crystal	symmetry	method	remark	energy of mixing from GeTi3O8 and GeSn3O8 in the R3m structure [meV/atom]
GeTi2SnO8	R3m, rhombohedral	MACE-MPA-0 (machine-learned potential)	doubtful: the cell and its end members may not have kept one structure	-12.07